DFT results

monoclinic CSi7 (space group Pm, #6), uniaxially strained by -3% along [100] / Tersoff (force field) / strain-induced change in total energy: 10.14 meV atom⁻¹ / σ (uniaxial, tension positive): -6.373 GPa
monoclinic ordered Ga1.5Al0.5O3 (space group Cm, #8), +1.6% axial strain along [010] at fixed cross-section / GFN1-xTB (tight binding) / strain-induced change in total energy: 1.975 meV atom⁻¹ / σ (uniaxial, tension positive): 3.522 GPa
2H-gallium monoarsenide, -2.4% axial strain along [1-100] at fixed cross-section / SevenNet-0 (machine-learned potential) / strain-induced change in total energy: 4.099 meV atom⁻¹ / σ (uniaxial, tension positive): -2.324 GPa
ScN (space group P63/mmc), -1.5% biaxial strain in the (0001) plane / PET-OMat-S (machine-learned potential) / strain-induced change in total energy: 6.484 meV atom⁻¹ / average of the two in-plane principal stresses (tension taken as positive): -5.294 GPa
Ga3AlP2As2 (space group Pm), -0.8% biaxial strain in the (001) plane / PET-OMAD-S+D3(BJ) (machine-learned potential) / strain-induced change in total energy: 1.312 meV atom⁻¹ / average of the two in-plane principal stresses (tension taken as positive): -1.268 GPa
WMoSeTe3 (space group P3m1), -3% biaxial strain in the (0001) plane, other dimensions held / rev-vdW-DF2 / strain-induced change in total energy: 25.46 meV atom⁻¹ / average of the two in-plane principal stresses (tension taken as positive): -5.942 GPa
rhombohedral Nb2CN (space group R-3m, #166), -0.75% biaxial strain parallel to (10-10) / PET-OMat-S (machine-learned potential) / strain-induced change in total energy: 2.117 meV atom⁻¹ / average of the two in-plane principal stresses (tension taken as positive): -4.018 GPa
HfTi2NbN4 (space group P4mm), +1.5% biaxial strain in the (100) plane / PET-MAD-S 1.6 (machine-learned potential) / strain-induced change in total energy: 5.945 meV atom⁻¹ / average of the two in-plane principal stresses (tension taken as positive): 5.944 GPa
orthorhombic Fe6CoNi (space group Amm2, #38), +1% equibiaxial strain in (001), other strain components zero / EAM (force field) / strain-induced change in total energy: 2.820 meV atom⁻¹ / average of the two in-plane principal stresses (tension taken as positive): 3.809 GPa
α-trisilicon tetranitride, -1.5% biaxial strain parallel to (0001) / GFN1-xTB (tight binding) / strain-induced change in total energy: 5.686 meV atom⁻¹ / average of the two in-plane principal stresses (tension taken as positive): -5.344 GPa
trigonal Cd6S3SeTe2 (space group P3m1, #156), +2% biaxial strain parallel to (11-20) / Stillinger-Weber (force field) / strain-induced change in total energy: 7.074 meV atom⁻¹ / average of the two in-plane principal stresses (tension taken as positive): 1.969 GPa
cubic TiSiO4 (titanium orthosilicate) (space group F-43m, #216), +1.5% equibiaxial strain in (001), other strain components zero / LDA+U / strain-induced change in total energy: 6.716 meV atom⁻¹ / average of the two in-plane principal stresses (tension taken as positive): 3.390 GPa
monoclinic Sn2GeSiO8 (space group C2, #5), uniaxially strained by +1.5% along [100] / RPBE / strain-induced change in total energy: 0.208 meV atom⁻¹ / σ (uniaxial, tension positive): 0.263 GPa
tetragonal Mo5RuAl2 (space group P-4m2, #115), -1.6% biaxial strain parallel to (110) / PBEsol / strain-induced change in total energy: 10.73 meV atom⁻¹ / average of the two in-plane principal stresses (tension taken as positive): -7.401 GPa
monoclinic HfGeSi2O8 (space group Pm, #6), +1.5% biaxial strain parallel to (010) / PET-OMAD-S (machine-learned potential) / strain-induced change in total energy: 5.765 meV atom⁻¹ / average of the two in-plane principal stresses (tension taken as positive): 6.356 GPa
α-chromium sesquioxide, +1.2% [11-20]/[1-100] shear strain / PET-OMat-S (machine-learned potential) / strain-induced change in total energy: 0.458 meV atom⁻¹ / shearing stress: 1.208 GPa